Compound  Case  Functional  Remark  Vacuum work function [eV]
TiGePTe2  two-dimensional crystal, +2% equibiaxial in-plane strain  r²SCAN  doubtful  5.14
C  sheet  rSCAN  doubtful  4.32
GeSSe  sheet, on the lattice of TiSSe  GGA-PBE  doubtful  5.76
TiSnS2Se2  two-dimensional crystal  GGA-PBE  doubtful  5.77
Hf2SSe2Te  sheet  PBE+D3(BJ)  doubtful  4.85
vanadium diselenide  two-dimensional crystal, at the lattice parameters of VS2  r²SCAN  -  5.02
titanium ditelluride  two-dimensional crystal  WC  -  4.78
WSSe  two-dimensional crystal  SCAN  -  5.41
zirconium ditelluride  two-dimensional crystal, uniaxial ε = +0.5% along the shortest lattice translation  LDA  -  5.11
NbSeS  sheet  GGA-PBEsol  doubtful  5.78
ordered Ta2Se0.5Te0.5  two-dimensional crystal  GGA-PBEsol  -  3.85
WAsBr  two-dimensional crystal  GGA-PBEsol  -  4.44
VPt2Te6  two-dimensional crystal  GGA-PBE  -  4.78
tantalum ditelluride  two-dimensional crystal  PW91  -  4.98
NbWS4  two-dimensional crystal, +0.8% equibiaxial in-plane strain  GGA-PBE  -  5.91
SnReS2Se2  two-dimensional crystal  GGA-PBE  -  5.31
PtTa2S4Se2  two-dimensional crystal  GGA-PBE  doubtful  5.22
cadmium oxide  two-dimensional crystal, -2.4% equibiaxial in-plane strain  GGA-PBE  -  3.94
TaSnS2Se2  two-dimensional crystal, -1.6% equibiaxial in-plane strain  LDA  -  5.43
WPtS2Se2  two-dimensional crystal  GGA-PBEsol  -  5.08
NbMoSe2Te2  two-dimensional crystal, +1.5% equibiaxial in-plane strain  GGA-PBEsol  doubtful  4.95
MoReTe4  two-dimensional crystal  LDA  -  4.63
VW2S3Se3  two-dimensional crystal, at the lattice parameters of NbW2S3Se3  r²SCAN  doubtful  5.60
indium(III) telluride  two-dimensional crystal  GGA-PBE  -  5.39
TiSSe  two-dimensional crystal  rSCAN  doubtful  5.57
Hf2VSe6  sheet, -0.5% biaxial strain in its plane  GGA-PBE  -  5.47
NbWS2Se2  two-dimensional crystal, +0.75% equibiaxial in-plane strain  GGA-PBEsol  doubtful  5.37
ZrSeTe  sheet, on the lattice of TiSeTe  GGA-PBE  doubtful  4.71
PdTaNbS6  two-dimensional crystal, uniaxial ε = +6% along the shortest lattice translation  GGA-PBE  -  5.80
ZrSnSSe3  two-dimensional crystal  GGA-PBEsol  -  5.85
HfSnS2Se2  sheet, +1% uniaxial strain in its plane, at right angles to a shortest lattice vector  RPBE  doubtful  5.98
Fe2BiCl  two-dimensional crystal  GGA-PBE  doubtful  4.39